Computed values

When Au₃Pd₂Ti₂ in C2/m is calculated with r²SCAN, the permittivity at 633 nm (ε1) is 6.2 and the permittivity at 633 nm (ε2) is 28.
We ran r²SCAN on Rh₆LaGeSb₃ in P-6m2 and found that its interband ε2 (3 eV) is 13 and its interband ε2 (5 eV) is 9.2.
We ran r²SCAN on MgSrGe₃ in Cmcm and found that its absorption of a small sphere in water (400 to 700 nm) is 11 μm²/μm³ and its absorption of a small sphere in water (700 to 1350 nm) is 11 μm²/μm³.
When Na₃Cl in P4/mmm is calculated with r2SCAN+rVV10, the absorption of a small sphere in water (400 to 700 nm) is 80 μm²/μm³ and the absorption of a small sphere in water (700 to 1350 nm) is 7.4 μm²/μm³.
We ran r²SCAN on UScPt6 in P4/mmm and found that its formation energy is -1.00 eV per atom.
We ran r²SCAN on CrVP₄ in Cm and found that its electrons per atom (filled shells, V 3d) is 4.1, its band centre from the Fermi level (filled shells, V 3d) is -2.31 eV, its electrons per atom (filled shells, Cr 3d) is 5.4, its band centre from the Fermi level (filled shells, Cr 3d) is -2.51 eV, its electrons per atom (filled shells, P 3p) is 3.4 and its band centre from the Fermi level (filled shells, P 3p) is -4.42 eV.
We ran r²SCAN on La3Au2 in C2/m and found that its resistivity times mean free path along worst axis is 23.0 ×10⁻¹⁶ Ω m².
We ran r2SCAN+rVV10 on C₄H₁₀Cl₃N₂O₂U in P-1 and found that its shear modulus is 8.1 GPa, its Young's modulus is 20.8 GPa, its Poisson ratio is 0.28, its density is 2.77 g/cm³, its hydrostatic bulk modulus is 13.4 GPa and its universal anisotropy index is 2.6.
When Zn₃RaCs₂F₁₂ in R-3m is calculated with r²SCAN, the field gradient Vzz (Cs) is -4.63 ×10²¹ V/m², the field gradient's asymmetry (Cs) is 0.00, the quadrupole coupling size (Cs) is 0.384 MHz, the highest NQR line (Cs) is 0.082 MHz, the field gradient Vzz (Ra) is 9.29 ×10²¹ V/m² and the field gradient's asymmetry (Ra) is 0.00.
We ran r2SCAN shifted to the HSE06 gap on TlGeIO₆ in P312 and found that its onset of direct absorption at 1 per μm is 3.26 eV, its calculated onset above band gap is 0.26 eV, its onset of direct absorption at 10 per μm is 4.11 eV, its direct absorption at 589 nm is 0.00 per μm and its efficiency of an ideal solar cell 0.5 μm thick by direct absorption is 2.2 %.
When PdS2Cl6 in P-1 is calculated with r2SCAN+rVV10, the field gradient Vzz (S) is -29.7 ×10²¹ V/m², the field gradient's asymmetry (S) is 0.39, the quadrupole coupling size (S) is 49.8 MHz and the highest NQR line (S) is 25.5 MHz.
When GaZnSc₄ in P2₁/m is calculated with r²SCAN, the reflectance (450 nm) is 47 %, the reflectance (550 nm) is 50 %, the reflectance (633 nm) is 53 % and the reflectance (650 nm) is 53 %.
We ran HSE on WCaSrBaO₆ in F-43m and found that its calculated least direct gap is 4.33 eV, its calculated band gap with spin-orbit coupling is 4.26 eV and its calculated least direct gap with spin-orbit coupling is 4.32 eV.
We ran r2SCAN+rVV10 on C₅H₄BrClCuN in P2₁/c and found that its field gradient Vzz (Cl) is 35.6 ×10²¹ V/m², its field gradient's asymmetry (Cl) is 0.09, its quadrupole coupling size (Cl) is 70.3 MHz and its highest NQR line (Cl) is 35.2 MHz.
We ran r²SCAN on LiLa2Rh4P3 in P-4m2 and found that its interband ε2 (0.5 eV) is 29, its interband ε2 (0.75 eV) is 31, its interband ε2 (1 eV) is 31, its interband ε2 (1.25 eV) is 30, its interband ε2 (1.5 eV) is 24 and its interband ε2 (2 eV) is 14.
When Na3Fe2SnO6 in C2 is calculated with r2SCAN+U, the magnetic moment is 0.00 μB per atom.